First-principles data

When SnF4 (space group I4/mmm) is calculated with r²SCAN+rVV10 shifted to the HSE06 gap, the refractive index at 589 nm (across c) is 1.51 and the refractive index at 589 nm (along c) is 1.57.